First-principles data

B2 AlCo (space group Pm-3m, no. 221), Pb substitutional on Al (Pb_Al), substitution level 1/16 by r2SCAN meta-GGA -> N(E) within ~0.4 eV of EF 0.556 states/eV per atom
tetragonal Au4Mg2Ni (space group I4/mmm, no. 139), neutral Ni antisite on the Au site (Ni_Au), cell size N_atoms = 28 by SOGGA -> N(E) within ~0.4 eV of EF 0.332 states/eV per atom